Simulation summary

DFT (LDA) run on orthoenstatite-type MgGeO3, -2.25% biaxial strain in the (001) plane finished: mean electron mass = 0.37 m_e